Calculations on the (0001) surface of hexagonal WSi2 (space group P6222) (4.4 Å film) with PET-MAD-S 1.6 (machine-learned potential) yield a surface energy of 2.13 J/m^2.
Calculations on the (110) fluorite-type cobalt disilicide surface (9.4 Å film) with PBEsol yield a surface energy of 2.00 J/m^2.
With PBEsol, we obtain for the (001) Co2GeS2Se surface (space group P2_1) (16.6 Å film) a surface energy of 0.92 J/m^2.
With PBEsol, we obtain for the (001) rock-salt yttrium antimonide surface (space group Fm-3m) (15.3 Å film) a surface energy of 0.64 J/m^2.